Computed values

We ran r²SCAN on Ca4ZnO5 (#79) and found that its shear modulus is 69 GPa and its Young's modulus of elasticity is 174 GPa.
When UPd5Al2 (I4/mmm) is calculated with r²SCAN, the shear modulus is 52 GPa and the Young's modulus of elasticity is 140 GPa.
We ran r2SCAN+rVV10 on Ba3MgSb2O9 (#194) and found that its shear modulus is 62 GPa and its Young's modulus of elasticity is 157 GPa.
We ran r²SCAN on Na2AgP (Cmcm) and found that its shear modulus is 19 GPa and its Young's modulus of elasticity is 48 GPa.
We ran r²SCAN on ScWSi (#62) and found that its shear modulus is 101 GPa and its Young's modulus of elasticity is 252 GPa.
We ran r²SCAN on AuSn2P (R-3m) and found that its shear modulus is 38 GPa and its Young's modulus of elasticity is 98 GPa.
We ran r²SCAN on K2NaFeO3 (#67) and found that its shear modulus is 29 GPa and its Young's modulus of elasticity is 74 GPa.
When Ca11(CN2)2N6 (#136) is calculated with r²SCAN, the shear modulus is 32 GPa and the Young's modulus of elasticity is 83 GPa.